First-principles data

[r2SCAN+rVV10] amorphous In68Sn32 oxide (remark: a learned potential made the glass; this method failed its lab check; its conductivities tend to be low): AF thermal conductivity at 300 K = 0.781 W m-1 K-1, thermal diffusivity α at 300 K = 0.318 mm²/s
[r2SCAN with HSE06's shift] amorphous Ge69Bi24Al7 oxide (remark: a learned potential made the glass): calculated Tauc band gap = 4.472 eV, refractive index at a wavelength of 633 nm = 1.890
[r2SCAN+rVV10] a-Hf31.9La1.7O66.4 (remark: a learned potential made the glass): minimum thermal conductivity κ_min at 300 K from the Cahill model = 0.88 W m-1 K-1, Cahill-Pohl minimum thermal conductivity at high temperature = 0.97 W m-1 K-1, longitudinal sound velocity = 4.57 km s⁻¹, transverse sound velocity = 2.41 km s⁻¹
[r²SCAN] FeTaSiB metallic glass (atomic ratio Fe:Ta:Si:B = 56:16:12:16) (remark: a learned potential made the glass; this method failed its lab check): vibrational thermal conductivity at 300 K = 0.61 W m-1 K-1